ordered MgS₀.₂₅Te₀.₇₅ [R3m, rhombohedral] by MACE-MPA-0 (machine-learned potential) => elastic constant C44 11.26 GPa, Poisson's ratio (Hill average) 0.350, longitudinal speed of sound in a polycrystal 4.260 km/s, transverse speed of sound in a polycrystal 2.045 km/s, elastic Debye temperature 216.9 K
Lu4CuIn3 [P4/mmm] by r²SCAN => density of states within about 0.2 eV of the Fermi level 0.597 states/eV per atom
BaPbBi₂ [Cmcm, orthorhombic] by PET-MAD-S 1.6 (machine-learned potential) => shear modulus (Hill average) 8.09 GPa, Young's modulus (Hill average) 22.37 GPa, Poisson's ratio (Hill average) 0.382, longitudinal speed of sound in a polycrystal 2.227 km/s, transverse speed of sound in a polycrystal 0.973 km/s, elastic Debye temperature 98.15 K
lapieite (CuNiSbS₃), +1% biaxial strain in the (001) plane by r²SCAN => volume 18.9 Å³/atom
Co3PtCu4 [P2/m] by EAM (force field) => volume 11.7 Å³/atom
Ti₂MnPt₂CuMg₂ [P4̄m2, tetragonal] by MACE-MPA-0 (machine-learned potential) (remark: without LO-TO splitting) => top optical phonon 316 cm-1
MnGaGe [P4/nmm, tetragonal], +2.4% biaxial strain in the (001) plane by GGA-PBEsol => lattice constant a 3.972 Å, lattice constant c 5.674 Å, density 7.318 g/cm³, mean distance to the nearest neighbour 2.491 Å, shortest distance from Ge to its first shell of neighbours 2.477 Å, longest distance from Ge to its first shell of neighbours 2.811 Å; vs experimental value: unstrained MnGaGe (Cu2Sb type, P4/nmm): a = 3.963, c = 5.895 Å
FeCoNi₆B₄ [Amm2, orthorhombic] by SCAN => net moment 0.38 μB/atom
CdScAlSe₂Te₂ [C2, monoclinic] by r²SCAN => mean electron mass 0.53 m_e
CuV₃O₈ [C2/m, monoclinic], +1% biaxial strain in the (010) plane, other dimensions held by SevenNet-l3i5 (machine-learned potential) => energy relative to the unstrained cell 0.704 meV/atom, mean in-plane stress, positive in tension 0.842 GPa
Cs₂AgRhCl₆ [Fm3̄m, cubic] by OFR2 => computed smallest direct gap 0.696 eV
W₂Co₃PtNi₂ [Pmm2, orthorhombic] by GGA-PBEsol => density of states within about 0.2 eV of the Fermi level 0.795 states/eV per atom
MoPd7 [I4/mmm], -2.25% biaxial strain in the (100) plane by r2SCAN+SOC => density of states within about 0.2 eV of the Fermi level 0.837 states/eV per atom
Hg₃Zn₃Se₄Te₂ [Cm, monoclinic], +1.6% biaxial strain in the (100) plane by HSE => lattice constant a 15.69 Å, lattice constant b 4.372 Å, lattice constant c 10.44 Å, density 6.619 g/cm³, mean distance to the nearest neighbour 2.573 Å, shortest distance from Te to its first shell of neighbours 2.646 Å
HfZrNi₈As₄ [Cmmm, orthorhombic] by MACE-MPA-0 (machine-learned potential) => lowest optical phonon at the zone centre (negative if imaginary) 77.55 cm⁻¹
higher manganese silicide Mn₄Si₇ by r²SCAN (remark: without LO-TO splitting) => top optical phonon 549 cm-1
Ta₅Nb₄ [Fmmm, orthorhombic] by PET-OMAD-S (machine-learned potential) (remark: without LO-TO splitting) => top optical phonon 167 cm-1
VRh3 [P63/mmc], on the lattice of VCu3 by mBEEF => density of states within about 0.2 eV of the Fermi level 0.480 states/eV per atom
Pd2Co3Ni2 [R3m], -3% biaxial strain in the (11-20) plane, other dimensions held by r²SCAN => density of states within about 0.2 eV of the Fermi level 0.984 states/eV per atom, spin polarisation near the Fermi level -72.97 %, largest spin moment on one atom 1.998 μB
NaNbO₃ (sodium niobium oxide) [P4mm, tetragonal], +3.6% shear strain between [001] and [110] by GLLB-SC => mean electron mass 0.61 m_e
Sc₂CoAl₄Ge₂ [I4/mmm, tetragonal], -3.6% biaxial strain in the (100) plane by r²SCAN => volume 15.9 Å³/atom
SrCaPt₄Sb₄ [P4mm, tetragonal], +4.5% biaxial strain in the (001) plane, other dimensions held by GGA-PBEsol (remark: doubtful) => density of states within about 0.2 eV of the Fermi level 0.528 states/eV per atom, energy relative to the unstrained cell 51.32 meV/atom
Zr₆IrSe₂ [P6̄2m, hexagonal] by r²SCAN => lattice constant a 7.562 Å, lattice constant c 3.645 Å, density 8.256 g/cm³, mean distance to the nearest neighbour 2.788 Å
Zn₂Fe₃Ge [R3̄m, rhombohedral], on the lattice of Mg2Fe3Ge by GGA-PBEsol => density of states within about 0.2 eV of the Fermi level 0.798 states/eV per atom, spin polarisation near the Fermi level -63.75 %, largest spin moment on one atom 2.102 μB, magnetocrystalline anisotropy (positive for an easy axis) -0.088 meV/atom, magnetocrystalline anisotropy per volume (positive for an easy axis) -1.022 MJ/m³, orbital moment of the most magnetic element 0.058 μB